## monoclinic In3GaP3Bi [Cm, #8]
r²SCAN results
mean distance from the Bi site to its 4 nearest neighbours: 2.811 Å

## monoclinic Cd2SnGeP2Bi2 [C2, #5]
r²SCAN results
mean distance from the Bi site to its 4 nearest neighbours: 2.846 Å

## monoclinic ZnBi2O6 [C2/m, #12]
r²SCAN results
mean distance from the Bi site to its 4 nearest neighbours: 2.074 Å

## CoBiS3 [C2/m]
r2SCAN+rVV10 results
mean distance from the Bi site to its 4 nearest neighbours: 2.816 Å

## monoclinic ScBi2AlGaN5 [Cm, #8]
r²SCAN results
mean distance from the Bi site to its 4 nearest neighbours: 2.411 Å

## monoclinic Zn2Bi2O7 [C2/m, #12]
r²SCAN results
mean distance from the Bi site to its 4 nearest neighbours: 2.019 Å

## monoclinic In8AlGaP6Bi4 [C2, #5]
r²SCAN results
mean distance from the Bi site to its 4 nearest neighbours: 2.816 Å